Calculated properties

ZrHfON2 [#107], p-type carriers by HSE06 + SOC -> absolute Seebeck coefficient S(T = 300 K) at doping level N = 1e+18 cm⁻³ 679 μV K⁻¹, absolute Seebeck coefficient S(T = 300 K) at doping level N = 1e+19 cm⁻³ 481 μV K⁻¹, absolute Seebeck coefficient S(T = 300 K) at doping level N = 1e+20 cm⁻³ 282 μV K⁻¹, absolute Seebeck coefficient S(T = 300 K) at doping level N = 1e+21 cm⁻³ 93 μV K⁻¹
ZrAg2Te3 [#12], p-type carriers by r²SCAN + SOC (remark: The undoped crystal's own electrons and holes change the coefficient by 10 μV/K or more up to 10¹⁹ per cm³ at 600 K and up to 10²⁰ at 900 K, and the second set's often at heavier doping and lower temperature too. Those values hang on the gap, and on giving electrons and holes the same relaxation time. r2SCAN usually makes a gap too narrow. HSE06 gives these bands a gap of 0.77 eV) -> absolute Seebeck coefficient S(T = 300 K) at doping level N = 1e+18 cm⁻³ 490 μV K⁻¹, absolute Seebeck coefficient S(T = 300 K) at doping level N = 1e+19 cm⁻³ 297 μV K⁻¹, absolute Seebeck coefficient S(T = 300 K) at doping level N = 1e+20 cm⁻³ 128 μV K⁻¹, absolute Seebeck coefficient S(T = 300 K) at doping level N = 1e+21 cm⁻³ 52 μV K⁻¹
Pd2Ni2Ti2ZrAs4 [#6], electron transport by r²SCAN + SOC (remark: The undoped crystal's own electrons and holes change the coefficient by 10 μV/K or more up to 10²¹ per cm³ at 300 K, up to 10²¹ at 600 K and up to 10²¹ at 900 K, and the second set's often at heavier doping and lower temperature too. Those values hang on the overlap, and on giving electrons and holes the same relaxation time. r2SCAN can close a real gap) -> absolute Seebeck coefficient S(T = 300 K) at doping level N = 1e+18 cm⁻³ -14 μV K⁻¹, absolute Seebeck coefficient S(T = 300 K) at doping level N = 1e+19 cm⁻³ -15 μV K⁻¹, absolute Seebeck coefficient S(T = 300 K) at doping level N = 1e+20 cm⁻³ -22 μV K⁻¹, absolute Seebeck coefficient S(T = 300 K) at doping level N = 1e+21 cm⁻³ -48 μV K⁻¹
MgBe2N2 [P-3m1], electrons by HSE06 + SOC -> absolute Seebeck coefficient S(T = 300 K) at doping level N = 1e+18 cm⁻³ -575 μV K⁻¹, absolute Seebeck coefficient S(T = 300 K) at doping level N = 1e+19 cm⁻³ -378 μV K⁻¹, absolute Seebeck coefficient S(T = 300 K) at doping level N = 1e+20 cm⁻³ -184 μV K⁻¹, absolute Seebeck coefficient S(T = 300 K) at doping level N = 1e+21 cm⁻³ -44 μV K⁻¹
BaPtAs [P213], holes by HSE06 + SOC -> absolute Seebeck coefficient S(T = 300 K) at doping level N = 1e+18 cm⁻³ 21 μV K⁻¹, absolute Seebeck coefficient S(T = 300 K) at doping level N = 1e+19 cm⁻³ 21 μV K⁻¹, absolute Seebeck coefficient S(T = 300 K) at doping level N = 1e+20 cm⁻³ 24 μV K⁻¹, absolute Seebeck coefficient S(T = 300 K) at doping level N = 1e+21 cm⁻³ 24 μV K⁻¹
K3CO3F [#167], p-type carriers by r²SCAN + SOC (remark: The holes are so heavy that they may hop rather than move in bands, which the calculation assumes) -> absolute Seebeck coefficient S(T = 300 K) at doping level N = 1e+18 cm⁻³ 710 μV K⁻¹, absolute Seebeck coefficient S(T = 300 K) at doping level N = 1e+19 cm⁻³ 511 μV K⁻¹, absolute Seebeck coefficient S(T = 300 K) at doping level N = 1e+20 cm⁻³ 314 μV K⁻¹, absolute Seebeck coefficient S(T = 300 K) at doping level N = 1e+21 cm⁻³ 126 μV K⁻¹
K2NaAlP2 [Ibam], electrons by HSE06 + SOC -> absolute Seebeck coefficient S(T = 300 K) at doping level N = 1e+18 cm⁻³ -360 μV K⁻¹, absolute Seebeck coefficient S(T = 300 K) at doping level N = 1e+19 cm⁻³ -200 μV K⁻¹, absolute Seebeck coefficient S(T = 300 K) at doping level N = 1e+20 cm⁻³ -104 μV K⁻¹, absolute Seebeck coefficient S(T = 300 K) at doping level N = 1e+21 cm⁻³ -36 μV K⁻¹
Ta2Li16ON8 [#148], p-type carriers by HSE06 + SOC -> absolute Seebeck coefficient S(T = 300 K) at doping level N = 1e+18 cm⁻³ 761 μV K⁻¹, absolute Seebeck coefficient S(T = 300 K) at doping level N = 1e+19 cm⁻³ 563 μV K⁻¹, absolute Seebeck coefficient S(T = 300 K) at doping level N = 1e+20 cm⁻³ 365 μV K⁻¹, absolute Seebeck coefficient S(T = 300 K) at doping level N = 1e+21 cm⁻³ 171 μV K⁻¹
BeNa2F4 [#14], p-type carriers by r²SCAN + SOC (remark: The holes are so heavy that they may hop rather than move in bands, which the calculation assumes) -> absolute Seebeck coefficient S(T = 300 K) at doping level N = 1e+18 cm⁻³ 859 μV K⁻¹, absolute Seebeck coefficient S(T = 300 K) at doping level N = 1e+19 cm⁻³ 661 μV K⁻¹, absolute Seebeck coefficient S(T = 300 K) at doping level N = 1e+20 cm⁻³ 463 μV K⁻¹, absolute Seebeck coefficient S(T = 300 K) at doping level N = 1e+21 cm⁻³ 266 μV K⁻¹
C3H12NNaO8P2 [#2], p-type carriers by HSE06 + SOC (remark: The holes are so heavy that they may hop rather than move in bands, which the calculation assumes) -> absolute Seebeck coefficient S(T = 300 K) at doping level N = 1e+18 cm⁻³ 709 μV K⁻¹, absolute Seebeck coefficient S(T = 300 K) at doping level N = 1e+19 cm⁻³ 510 μV K⁻¹, absolute Seebeck coefficient S(T = 300 K) at doping level N = 1e+20 cm⁻³ 311 μV K⁻¹, absolute Seebeck coefficient S(T = 300 K) at doping level N = 1e+21 cm⁻³ 104 μV K⁻¹
RbC2N7O6 [P-1], electrons by r²SCAN + SOC (remark: The electrons are so heavy that they may hop rather than move in bands, which the calculation assumes) -> absolute Seebeck coefficient S(T = 300 K) at doping level N = 1e+18 cm⁻³ -720 μV K⁻¹, absolute Seebeck coefficient S(T = 300 K) at doping level N = 1e+19 cm⁻³ -522 μV K⁻¹, absolute Seebeck coefficient S(T = 300 K) at doping level N = 1e+20 cm⁻³ -323 μV K⁻¹, absolute Seebeck coefficient S(T = 300 K) at doping level N = 1e+21 cm⁻³ -118 μV K⁻¹
Bi2AgS3Cl [#11], p-type carriers by r²SCAN + SOC (remark: The undoped crystal's own electrons and holes change the coefficient by 10 μV/K or more up to 10¹⁸ per cm³ at 600 K and up to 10¹⁹ at 900 K, and the second set's often at heavier doping and lower temperature too. Those values hang on the gap, and on giving electrons and holes the same relaxation time. r2SCAN usually makes a gap too narrow. HSE06 gives these bands a gap of 1.16 eV) -> absolute Seebeck coefficient S(T = 300 K) at doping level N = 1e+18 cm⁻³ 645 μV K⁻¹, absolute Seebeck coefficient S(T = 300 K) at doping level N = 1e+19 cm⁻³ 447 μV K⁻¹, absolute Seebeck coefficient S(T = 300 K) at doping level N = 1e+20 cm⁻³ 253 μV K⁻¹, absolute Seebeck coefficient S(T = 300 K) at doping level N = 1e+21 cm⁻³ 83 μV K⁻¹
Ir2SrP2 [#154], p-type carriers by r²SCAN + SOC (remark: The undoped crystal's own electrons and holes change the coefficient by 10 μV/K or more up to 10¹⁸ per cm³ at 300 K, up to 10²⁰ at 600 K and up to 10²⁰ at 900 K, and the second set's often at heavier doping and lower temperature too. Those values, of which some even have their sign reversed, hang on the gap, and on giving electrons and holes the same relaxation time. r2SCAN usually makes a gap too narrow. HSE06 gives these bands a gap of 0.51 eV) -> absolute Seebeck coefficient S(T = 300 K) at doping level N = 1e+18 cm⁻³ 431 μV K⁻¹, absolute Seebeck coefficient S(T = 300 K) at doping level N = 1e+19 cm⁻³ 395 μV K⁻¹, absolute Seebeck coefficient S(T = 300 K) at doping level N = 1e+20 cm⁻³ 211 μV K⁻¹, absolute Seebeck coefficient S(T = 300 K) at doping level N = 1e+21 cm⁻³ 68 μV K⁻¹
CsIO3 [#160], electron transport by r²SCAN + SOC -> absolute Seebeck coefficient S(T = 300 K) at doping level N = 1e+18 cm⁻³ -451 μV K⁻¹, absolute Seebeck coefficient S(T = 300 K) at doping level N = 1e+19 cm⁻³ -256 μV K⁻¹, absolute Seebeck coefficient S(T = 300 K) at doping level N = 1e+20 cm⁻³ -91 μV K⁻¹, absolute Seebeck coefficient S(T = 300 K) at doping level N = 1e+21 cm⁻³ -34 μV K⁻¹
NaOH·H2O [Pbca], electrons by HSE06 + SOC -> absolute Seebeck coefficient S(T = 300 K) at doping level N = 1e+18 cm⁻³ -404 μV K⁻¹, absolute Seebeck coefficient S(T = 300 K) at doping level N = 1e+19 cm⁻³ -213 μV K⁻¹, absolute Seebeck coefficient S(T = 300 K) at doping level N = 1e+20 cm⁻³ -68 μV K⁻¹
Ca5Ta4O15 [P-3m1], holes by r²SCAN + SOC -> absolute Seebeck coefficient S(T = 300 K) at doping level N = 1e+18 cm⁻³ 572 μV K⁻¹, absolute Seebeck coefficient S(T = 300 K) at doping level N = 1e+19 cm⁻³ 376 μV K⁻¹, absolute Seebeck coefficient S(T = 300 K) at doping level N = 1e+20 cm⁻³ 192 μV K⁻¹, absolute Seebeck coefficient S(T = 300 K) at doping level N = 1e+21 cm⁻³ 84 μV K⁻¹
WCa3O6 [#14], electron transport by HSE06 + SOC -> absolute Seebeck coefficient S(T = 300 K) at doping level N = 1e+18 cm⁻³ -537 μV K⁻¹, absolute Seebeck coefficient S(T = 300 K) at doping level N = 1e+19 cm⁻³ -342 μV K⁻¹, absolute Seebeck coefficient S(T = 300 K) at doping level N = 1e+20 cm⁻³ -171 μV K⁻¹, absolute Seebeck coefficient S(T = 300 K) at doping level N = 1e+21 cm⁻³ -82 μV K⁻¹
Ba6Mg7F26 [Immm], holes by HSE06 + SOC (remark: The holes are so heavy that they may hop rather than move in bands, which the calculation assumes) -> absolute Seebeck coefficient S(T = 300 K) at doping level N = 1e+18 cm⁻³ 706 μV K⁻¹, absolute Seebeck coefficient S(T = 300 K) at doping level N = 1e+19 cm⁻³ 508 μV K⁻¹, absolute Seebeck coefficient S(T = 300 K) at doping level N = 1e+20 cm⁻³ 309 μV K⁻¹, absolute Seebeck coefficient S(T = 300 K) at doping level N = 1e+21 cm⁻³ 104 μV K⁻¹
ZnCa2P2 [#36], p-type carriers by HSE06 + SOC -> absolute Seebeck coefficient S(T = 300 K) at doping level N = 1e+18 cm⁻³ 468 μV K⁻¹, absolute Seebeck coefficient S(T = 300 K) at doping level N = 1e+19 cm⁻³ 278 μV K⁻¹, absolute Seebeck coefficient S(T = 300 K) at doping level N = 1e+20 cm⁻³ 128 μV K⁻¹, absolute Seebeck coefficient S(T = 300 K) at doping level N = 1e+21 cm⁻³ 45 μV K⁻¹
HgAl2S4 [I-4], electrons by HSE06 + SOC -> absolute Seebeck coefficient S(T = 300 K) at doping level N = 1e+18 cm⁻³ -330 μV K⁻¹, absolute Seebeck coefficient S(T = 300 K) at doping level N = 1e+19 cm⁻³ -149 μV K⁻¹, absolute Seebeck coefficient S(T = 300 K) at doping level N = 1e+20 cm⁻³ -41 μV K⁻¹
Ba2TlSbO6 [#225], electron transport by HSE06 + SOC -> absolute Seebeck coefficient S(T = 300 K) at doping level N = 1e+18 cm⁻³ -253 μV K⁻¹, absolute Seebeck coefficient S(T = 300 K) at doping level N = 1e+19 cm⁻³ -93 μV K⁻¹, absolute Seebeck coefficient S(T = 300 K) at doping level N = 1e+20 cm⁻³ -24 μV K⁻¹
AlCd2AgTe4 [#121], p-type carriers by r²SCAN + SOC -> absolute Seebeck coefficient S(T = 300 K) at doping level N = 1e+18 cm⁻³ 466 μV K⁻¹, absolute Seebeck coefficient S(T = 300 K) at doping level N = 1e+19 cm⁻³ 278 μV K⁻¹, absolute Seebeck coefficient S(T = 300 K) at doping level N = 1e+20 cm⁻³ 125 μV K⁻¹, absolute Seebeck coefficient S(T = 300 K) at doping level N = 1e+21 cm⁻³ 39 μV K⁻¹
NiMgSrH4 [#198], p-type carriers by HSE06 + SOC -> absolute Seebeck coefficient S(T = 300 K) at doping level N = 1e+18 cm⁻³ 710 μV K⁻¹, absolute Seebeck coefficient S(T = 300 K) at doping level N = 1e+19 cm⁻³ 512 μV K⁻¹, absolute Seebeck coefficient S(T = 300 K) at doping level N = 1e+20 cm⁻³ 315 μV K⁻¹, absolute Seebeck coefficient S(T = 300 K) at doping level N = 1e+21 cm⁻³ 132 μV K⁻¹
α-BiB3O6 [#5], electron transport by r²SCAN + SOC -> absolute Seebeck coefficient S(T = 300 K) at doping level N = 1e+18 cm⁻³ -546 μV K⁻¹, absolute Seebeck coefficient S(T = 300 K) at doping level N = 1e+19 cm⁻³ -349 μV K⁻¹, absolute Seebeck coefficient S(T = 300 K) at doping level N = 1e+20 cm⁻³ -163 μV K⁻¹, absolute Seebeck coefficient S(T = 300 K) at doping level N = 1e+21 cm⁻³ -58 μV K⁻¹
MgCdTe2 [Pmc21], holes by r²SCAN + SOC -> absolute Seebeck coefficient S(T = 300 K) at doping level N = 1e+18 cm⁻³ 505 μV K⁻¹, absolute Seebeck coefficient S(T = 300 K) at doping level N = 1e+19 cm⁻³ 313 μV K⁻¹, absolute Seebeck coefficient S(T = 300 K) at doping level N = 1e+20 cm⁻³ 145 μV K⁻¹, absolute Seebeck coefficient S(T = 300 K) at doping level N = 1e+21 cm⁻³ 38 μV K⁻¹
Ti2Lu2O7 [#12], electron transport by HSE06 + SOC (remark: The electrons are so heavy that they may hop rather than move in bands, which the calculation assumes) -> absolute Seebeck coefficient S(T = 300 K) at doping level N = 1e+18 cm⁻³ -784 μV K⁻¹, absolute Seebeck coefficient S(T = 300 K) at doping level N = 1e+19 cm⁻³ -586 μV K⁻¹, absolute Seebeck coefficient S(T = 300 K) at doping level N = 1e+20 cm⁻³ -388 μV K⁻¹, absolute Seebeck coefficient S(T = 300 K) at doping level N = 1e+21 cm⁻³ -195 μV K⁻¹
Sc3Cu2CsTe6 [#12], p-type carriers by HSE06 + SOC -> absolute Seebeck coefficient S(T = 300 K) at doping level N = 1e+18 cm⁻³ 345 μV K⁻¹, absolute Seebeck coefficient S(T = 300 K) at doping level N = 1e+19 cm⁻³ 163 μV K⁻¹, absolute Seebeck coefficient S(T = 300 K) at doping level N = 1e+20 cm⁻³ 49 μV K⁻¹
BiNdBa2O6 [#12], electron transport by HSE06 hybrid DFT -> absolute Seebeck coefficient S(T = 300 K) at doping level N = 1e+18 cm⁻³ -382 μV K⁻¹, absolute Seebeck coefficient S(T = 300 K) at doping level N = 1e+19 cm⁻³ -195 μV K⁻¹, absolute Seebeck coefficient S(T = 300 K) at doping level N = 1e+20 cm⁻³ -83 μV K⁻¹, absolute Seebeck coefficient S(T = 300 K) at doping level N = 1e+21 cm⁻³ -34 μV K⁻¹
Ga2GeO5 [#58], p-type carriers by HSE06 + SOC (remark: The holes are so heavy that they may hop rather than move in bands, which the calculation assumes) -> absolute Seebeck coefficient S(T = 300 K) at doping level N = 1e+18 cm⁻³ 744 μV K⁻¹, absolute Seebeck coefficient S(T = 300 K) at doping level N = 1e+19 cm⁻³ 546 μV K⁻¹, absolute Seebeck coefficient S(T = 300 K) at doping level N = 1e+20 cm⁻³ 349 μV K⁻¹, absolute Seebeck coefficient S(T = 300 K) at doping level N = 1e+21 cm⁻³ 158 μV K⁻¹
Te3Se4 [C2/m], holes by HSE06 + SOC -> absolute Seebeck coefficient S(T = 300 K) at doping level N = 1e+18 cm⁻³ 1 μV K⁻¹, absolute Seebeck coefficient S(T = 300 K) at doping level N = 1e+19 cm⁻³ 1 μV K⁻¹, absolute Seebeck coefficient S(T = 300 K) at doping level N = 1e+20 cm⁻³ 0 μV K⁻¹, absolute Seebeck coefficient S(T = 300 K) at doping level N = 1e+21 cm⁻³ -7 μV K⁻¹
Al4BaO7 [#15], electron transport by HSE06 + SOC -> absolute Seebeck coefficient S(T = 300 K) at doping level N = 1e+18 cm⁻³ -384 μV K⁻¹, absolute Seebeck coefficient S(T = 300 K) at doping level N = 1e+19 cm⁻³ -196 μV K⁻¹, absolute Seebeck coefficient S(T = 300 K) at doping level N = 1e+20 cm⁻³ -59 μV K⁻¹
Nb3Sc11O24 [#1], electron transport by r²SCAN + SOC (remark: The electrons are so heavy that they may hop rather than move in bands, which the calculation assumes) -> absolute Seebeck coefficient S(T = 300 K) at doping level N = 1e+18 cm⁻³ -708 μV K⁻¹, absolute Seebeck coefficient S(T = 300 K) at doping level N = 1e+19 cm⁻³ -510 μV K⁻¹, absolute Seebeck coefficient S(T = 300 K) at doping level N = 1e+20 cm⁻³ -313 μV K⁻¹, absolute Seebeck coefficient S(T = 300 K) at doping level N = 1e+21 cm⁻³ -118 μV K⁻¹